DFT results

## bare Rh(111), band of the antisymmetric C-H stretch of CH3 bonded to C (one mode per cell) at the reacting site before the step Et* + H* → C2H6 (earlier: C2H6 dissociates at a bond to H), 1.0 nm² cell
r2SCAN+rVV10 results
avg. bond length (stretching bonds): 1.092 Å
longitudinal interatomic force constant (Cartesian IFC) of the bond: 30.2 eV/Å²

## Q³ α-cristobalite SiO2(101) surface (4.9 SiOH nm⁻²), band of the symmetric Si-C stretch of CH3 bonded to Si (mixed with the symmetric Si-O stretch of O bonded to two Si; one mode per cell) at the reacting site before the step O-SiMe3* + HfCl4 → O-HfCl3* + SiMe3Cl (earlier: SiMe3(NMe2) binds at O-H and loses NMe2 as HNMe2), 1.6 nm² cell
r2SCAN+rVV10 results
avg. bond length (stretching bonds): 1.860 Å
longitudinal interatomic force constant (Cartesian IFC) of the bond: 15.3 eV/Å²